DFT results

reaction Ta(N(CH3)2)N* → Ta(N(CH3)2)* + N* on N-terminated ε-TaN(10-11) / rev-vdW-DF2 (remark: the saddle has no imaginary mode on a rigid slab) / length of the breaking Ta-N bond in the transition state 3.51 Å / q_ads(TS), net Bader charge -0.60 e / zero-point energy contribution to the forward activation barrier -0.04 eV
conversion of Ta((CH3)3CN) to Ta plus (CH3)3CN (all adsorbed) on a TaSi2(10-12) slab terminated by Si atoms / rev-vdW-DF2 / length of the breaking Ta-N bond in the transition state 2.92 Å / transition-state imaginary-mode wavenumber with immobile slab atoms, sign dropped 51 1/cm / q_ads(TS), net Bader charge -0.55 e / zero-point energy contribution to the forward activation barrier -0.01 eV